Computed values

At the DFT (r2SCAN) level, rhombohedral Ti$_{5}$C$_{3}$As$_{2}$ in R$\bar{3}$m shows a volume of 12.6 Å³ per atom.

At the r2SCAN+rVV10 level, CsInSnBr6 in P312 shows a volume of 40.6 Å³ per atom.